First-principles data

When Sr9Cu2Zn4O14 (C2/m) is calculated with r2SCAN, the high-frequency edge of the phonon DOS is 677 cm⁻¹, the frequency of the highest longitudinal optical (LO) mode at the Γ point is 676 cm⁻¹, the average phonon frequency ⟨ω⟩ is 258 cm⁻¹, the Debye characteristic temperature from the first moment of the phonon spectrum is 495 K, the largest phonon band gap is 12 cm⁻¹ and the zero-point energy correction is 48.0 meV per atom.